Calculated properties

rhombohedral CsAgF<sub>6</sub> (R-3) | HSE06 | ΔE<sub>f</sub> -1.29 eV per atom